DFT results

Sr6As3N in P2_1/c | r2SCAN+rVV10 | effective electron mass in the b direction: 0.19 m_e | electron m* at 12° relative to [10−1]: 0.20 m_e | electron effective mass at 23° from the normal to the ab plane: 0.24 m_e
KNa2RuCl6 in R3 | r2SCAN+rVV10 | effective mass of conduction electrons within the a–b plane: 33 m_e
BiGeSbO6 in P-31c | DFT (r2SCAN) | effective mass of conduction electrons within the a–b plane: 0.37 m_e | electron effective mass along [001]: 0.71 m_e
Mn3O2F4 in C2/m | r2SCAN+U | electron effective mass along [001]: 1.3 m_e
Na4PdGeO6 in C2 | DFT (r2SCAN) | effective electron mass in the b direction: 3.4 m_e | electron effective mass along a direction 5° from [001]: 3.9 m_e | CB effective mass me* at 5° from the a* direction: 5.3 m_e
Ca2AsP in P-6m2 | r2SCAN+rVV10 | effective mass of conduction electrons within the a–b plane: 1.7 m_e | electron effective mass along [001]: 0.074 m_e
Ca10P6O24Se in P-3 | DFT (r2SCAN) | effective mass of conduction electrons within the a–b plane: 1.4 m_e | electron effective mass along [001]: 0.55 m_e
tin monosulfide (SnS) in Fddd | r2SCAN+rVV10 | electron effective mass along [001]: 0.19 m_e | effective mass of electrons along the crystallographic a axis: 0.51 m_e | effective electron mass in the b direction: 0.69 m_e; vs measured: SnS (Pnma): electron mass 0.45 m_e (density-of-states, approximate)
ScGaAl2S6 in C2/c | DFT (r2SCAN) | electron effective mass along a direction 6° from [001]: 0.41 m_e | effective electron mass in the b direction: 1.1 m_e | CB effective mass me* at 6° from the a* direction: 3.1 m_e
Ba2SbO2SI in P21/m | r2SCAN+rVV10 | effective electron mass in the b direction: 0.68 m_e | electron effective mass along [001]: 0.89 m_e | effective electron mass along a*: 42 m_e
pseudowollastonite-type strontium germanate in C2/c | DFT (r2SCAN) | conduction-band effective mass normal to the (001) plane: 0.45 m_e | effective mass of electrons along the crystallographic a axis: 0.46 m_e | effective electron mass in the b direction: 0.46 m_e
ThNa2Br6 in Pnnm | r2SCAN+rVV10 | effective mass of electrons along the crystallographic a axis: 41 m_e